Calculated properties

Al(111)/w-Al$_{0.67}$Sc$_{0.33}$N(0001)/Al(111) capacitor in short circuit, 8 cation planes thick, ordered alloy with zigzag chains of the rarer cation, fcc Al strained to fit the film, abrupt single-domain model, with 1/3 N removed and 1/3 O added for each outermost cation at its top interface, polarized away from the top interface, planes counted from the interface that the polarization points away from by r2SCAN+rVV10 (remark: not checked against measurements) → mean Bader charge per cation in cation plane 1 2.24 e, mean Bader charge per cation in cation plane 2 2.24 e, mean Bader charge per cation in cation plane 3 2.23 e, mean Bader charge per cation in cation plane 4 2.23 e, mean Bader charge per cation in cation plane 5 2.23 e, mean Bader charge per cation in cation plane 6 2.23 e
Pt(111)/w-Al$_{0.67}$Sc$_{0.33}$N(0001)/Pt(111) capacitor in short circuit, 8 cation planes thick, ordered alloy with zigzag chains of the rarer cation, fcc Pt strained to fit the film, single domain, with 1 N added for each outermost cation at its top interface, polarized away from the top interface, planes counted from the interface that the polarization points away from by r2SCAN+rVV10 (remark: not checked against measurements; an interface reacted) → mean Bader charge per cation in cation plane 1 2.21 e, mean Bader charge per cation in cation plane 2 2.24 e, mean Bader charge per cation in cation plane 3 2.23 e, mean Bader charge per cation in cation plane 4 2.23 e, mean Bader charge per cation in cation plane 5 2.23 e, mean Bader charge per cation in cation plane 6 2.23 e